Computed values

Compound  Space group  Case  Functional  Remark  Result
decomposition of adsorbed Si(CH3)3(OC(CH3)(CHC(CH3)(O))) to adsorbed Si(CH3)2(OC(CH3)(CHC(CH3)(O))) and adsorbed CH3 on Pt(111)  -  -  harmonic transition-state theory on r²SCAN+rVV10//rev-vdW-DF2  the same calculation in rev-vdW-DF2 missed its lab check on barriers  log10 of the rate constant of the forward reaction in s⁻¹ at 200 °C 1.0; log10 of the rate constant of the forward reaction in s⁻¹ at 300 °C 2.8; log10 of the rate constant of the forward reaction in s⁻¹ at 400 °C 4.0; log10 of the reverse rate constant in s⁻¹ at 300 °C, per site at unit coverages -8.3; log10 of the fraction of gas-phase collisions with the surface that lead to reaction at 300 °C 0.0
amorphous Ga-Zn oxide (Ga:Zn = 1:2)  -  O atom (bonded to 1 Ga and 3 Zn; 2.74 Å from the defect) at interstitial H (charge -1; as H on metal; nearest metals Zn at 1.6 Å, Zn at 1.7 Å, Zn at 2.0 Å, Zn at 2.7 Å and Zn at 3.4 Å)  r²SCAN  not checked against measurements; a learned potential made the glass; usually not the lowest form at this charge; without the cell's charged background, about 0.2 eV higher per unit of positive charge; with the core hole its sign may differ  initial-state ΔBE(O 1s) vs. the O mean in the defect-free film -0.35 eV; initial-state chemical shift of the O 1s XPS binding energy from the same atom's defect-free value -0.35 eV
zincblende Ge0.5Si0.5  No. 216  Ge-site S, ordered model, charge q = 0, n_def = 1×10²⁰ cm⁻³  r²SCAN + T-matrix and Boltzmann transport  this method missed its lab check; rough, as its electronic state depends on the k-points; the real, disordered material conducts heat much less well; rough, as a distortion around the defect is nearly unstable; sensitive to a small gap between the defect's levels  lattice contribution to the thermal conductivity at 200 K 28.6 W/(m K); lattice contribution to the thermal conductivity at 400 K 20.0 W/(m K); lattice contribution to the thermal conductivity at 600 K 16.1 W/(m K)
gaseous Fe(CO)3(thf)  -  name: tricarbonyl(tetrahydrofuran)iron  r²SCAN-D4//ωB97X-D3(BJ)  not checked against measurements; a ground state's spin is unsure  adiabatic ionization energy 6.88 eV
Ta2C  No. 164  Ta-site Sn, rich limits from the elemental reference phases or the onset of spontaneous vacancy formation, neglecting secondary compound phases  r²SCAN  not checked against measurements  defect formation energy of dissolved Sn, Ta-rich chemical potentials, bulk Sn reference 3.38 eV; defect formation energy of dissolved Sn, C-rich chemical potentials, bulk Sn reference 2.29 eV
missing O atom with F added, near the boundary of amorphous ZrO2 on amorphous Al2O3  -  0.1 Å from interface 1 on the amorphous Al2O3 side  HSE  one site in one model; a metastable level; the glass itself may hold the carrier; includes a wider rearrangement of the stack; involves a charge at which the stack's own anions bond to each other; this method missed its lab check  (+3/+2) charge transition level above the a-ZrO2 VBM 0.82 eV
OH-terminated α-cristobalite SiO2(101), 4.9 single SiOH/nm²  -  reaction O-H* + Co(acac)2 → O-Co(acac)* + Hacac (first ligand exchange), A = 1.63 nm² per surface cell  RPBE//r²SCAN+rVV10  r2SCAN+rVV10 missed its lab check on barriers  barrier height referenced to the adsorbed state 0.48 eV; reverse activation barrier measured from the adsorbed final state 0.01 eV; max(Ej − Ei) over all states i and later states j of the reaction path, including the desorbed state 1.01 eV
monoclinic ZrO2  -  O-site H, 3-fold O site, q = -1  r²SCAN  -  off-centre shift of hydrogen relative to the lattice site 0.21 Å
gaseous Ir(O)H  -  name: hydridooxoiridium  binary-encounter-Bethe (BEB) theory on G0W0 levels//ωB97X-D3(BJ)  not checked against measurements  Maxwellian electron-impact ionization rate coefficient at Te = 2 eV 3.7e-16 m³/s; Maxwellian electron-impact ionization rate coefficient at Te = 3 eV 2.6e-15 m³/s; Maxwellian electron-impact ionization rate coefficient at Te = 5 eV 1.5e-14 m³/s; Maxwellian electron-impact ionization rate coefficient at Te = 10 eV 6.7e-14 m³/s
thermal (plasma-free) ALD of Co on Co(0001), CoH(PF3)4 + N2O chemistry  -  doses: 10 Pa for 2 s then 100 Pa for 10 s, with 5 s purges  a mean-field microkinetic model on rev-vdW-DF2 (worse than guessing on published processes)  this model missed its lab check; may miss an oxide, with no Hubbard U; no growth of Co, with solid Co3O4 favoured; that may be false, as this functional puts deposition too far uphill; the precursor alone deposits more if its residues can form a compound  net Co gain per ALD cycle at a substrate temperature of 300 °C 0.00 atoms/nm²; net Co gain per ALD cycle at a substrate temperature of 400 °C 0.00 atoms/nm²
amorphous In-Ga oxide (In:Ga = 2:1)  -  In atom (bonded to 6 O at 2.05 to 2.32 Å), defect-free, quenched sample 6  HSE06 on r²SCAN geometries  such values missed their lab check, which had only other elements; a learned potential made the glass; the sign means little, as η is near 1  ¹¹⁵In quadrupolar coupling constant C_Q 301 MHz
Ge(110) whose top-layer Ge atoms each carry one F  -  etch step H(g) → H (on its neighbour Ge), with the surface's Ge-Ge parted (the first reaction of H• near the Ge-Ge chain bond of (*Ge)(*GeF)2GeF), surface area of 1.36 nm² per cell  r²SCAN+rVV10  not checked against measurements  reaction energy from the separated reactants to the product -1.37 eV
CF2 adsorbed on the clean Ni(100) surface  -  coverage 1.04 per nm², reacted: split into CF (on Ni) and F (on Ni), 1 C-F bond opened  r²SCAN+rVV10  this method missed its lab check; other products may be lower  adsorption energy with surface reaction, referenced to the gas-phase molecule (exothermic negative) -4.63 eV
hexagonal GeO2  -  F–F complex (F_O–F_O), charge +1, spin 1/2, about C1 symmetry, nucleus: F with 1 Ge at 1.72 Å, part of the defect, 3.2 Å from the atom with the most spin  r²SCAN on HSE06 geometries  this charge is never the stable one  ∫(ρ↑ − ρ↓) dV over the atom's Voronoi cell 0.000 electrons
amorphous Ga-Zn mixed oxide with a molar Ga-to-Zn ratio of 5:1  -  O atom (bonded to 2 Ga and 1 Zn; 1.83 Å from the defect) at interstitial H (charge +1; as a hydroxyl; nearest metals Ga at 2.3 Å, Zn at 2.4 Å, Zn at 2.8 Å, Ga at 3.0 Å and Ga at 3.3 Å)  r²SCAN  such values missed their lab check; a learned potential made the glass  ¹⁷O C_Q 4.43 MHz; electric field gradient asymmetry parameter 0.70
near-interface Si dangling bond backed by three Si, HfSiO4 on Si(001)  -  0.6 Å into the Si from interface 1, the upper (001) face of Si against HfSiO4, total charge 0, reaction: Si• + HF → Si-F + H  r²SCAN  one path at one site in one model; the released atom ends up bonded, not free; the climb out of an intermediate well exceeds this barrier; more than one step, with one saddle converged; not checked against measurements  reverse activation energy 0.49 eV